When Mg3CdZn2Te3S3 in Pm, monoclinic is calculated with MACE-MPA-0 (machine-learned potential), the V/N is 27.8 Å³/atom.
When Al5PSbAs3 in Cm is calculated with WC, the V/N is 23.8 Å³/atom.